Simulation summary

SnHgNb₄Ta₂ (space group No. 6) by SevenNet-l3i5 (machine-learned potential) => transverse speed of sound in a polycrystal 1.833 km/s, elastic Debye temperature 231.8 K
ZrHf₂Si₃O₁₂ (space group No. 1) by SevenNet-0 (machine-learned potential) => transverse speed of sound in a polycrystal 2.454 km/s, elastic Debye temperature 321.2 K
Cs2Pd2PtS4 (space group Fmmm) by GGA-PBEsol => transverse speed of sound in a polycrystal 1.317 km/s, elastic Debye temperature 147.9 K
Ir3Pd (space group Pm-3m) by MACE-MPA-0 (machine-learned potential) => transverse speed of sound in a polycrystal 2.829 km/s, elastic Debye temperature 385.4 K
AlSc₃O₆ (space group No. 146) by rigid-ion Morse (force field) => transverse speed of sound in a polycrystal 5.129 km/s, elastic Debye temperature 769.0 K
Al₃IrCo₂ (space group No. 164) by MACE-MPA-0 (machine-learned potential) => transverse speed of sound in a polycrystal 3.500 km/s, elastic Debye temperature 501.1 K
Al5PAs3Sb (space group R3m) by GGA-PBE => transverse speed of sound in a polycrystal 3.292 km/s, elastic Debye temperature 376.3 K
Ca₂SrBaF₈ (space group No. 10) by SevenNet-0+D3(BJ) (machine-learned potential) => transverse speed of sound in a polycrystal 2.615 km/s, elastic Debye temperature 346.6 K
TiGeSi₂N₄O₂ (space group No. 1) by MACE-MPA-0+D3(BJ) (machine-learned potential) => transverse speed of sound in a polycrystal 3.753 km/s, elastic Debye temperature 521.4 K
HfTiV4H8 (space group I-4) by PET-MAD-S 1.6 (machine-learned potential) => transverse speed of sound in a polycrystal 2.693 km/s, elastic Debye temperature 457.4 K
Ba₄SiGe₃O₁₂ (space group No. 1) by MACE-MPA-0 (machine-learned potential) => transverse speed of sound in a polycrystal 2.309 km/s, elastic Debye temperature 294.8 K
CdCuAl4O8 (space group F-43m) by MACE-MPA-0 (machine-learned potential) => transverse speed of sound in a polycrystal 3.781 km/s, elastic Debye temperature 579.0 K
Mg3SnSi2N6 (space group P31m) by GGA-PBE => transverse speed of sound in a polycrystal 4.451 km/s, elastic Debye temperature 644.3 K
Hg₈ZnS₃Te₆ (space group No. 157) by PET-OMat-S (machine-learned potential) => transverse speed of sound in a polycrystal 1.400 km/s, elastic Debye temperature 146.3 K
AlGaSc₂YN₅ (space group No. 8) by PET-MAD-S 1.6 (machine-learned potential) => transverse speed of sound in a polycrystal 4.488 km/s, elastic Debye temperature 664.7 K
GaIn₃Sb₄ (space group No. 215) by LDA (remark: doubtful) => transverse speed of sound in a polycrystal 1.667 km/s, elastic Debye temperature 175.3 K